Simulation summary

| Compound | Space group | System | Theory | Remark | Work function φ [eV] |
|---|---|---|---|---|---|
| (001) Ga6Co5Fe surface | Immm | 12.0 Å film | r2SCAN meta-GGA | - | 4.90 |
| Ti4N3 | I4/mmm | (100) surface, 4.2 Å film | r2SCAN meta-GGA | - | 2.90 |
| UVC2 | Pnma | (100) surface, 5.5 Å film | r2SCAN meta-GGA | doubtful | 3.23 |
| Hf2TaIr | P4/mmm | (110) surface, 4.6 Å film | HSEsol | - | 4.15 |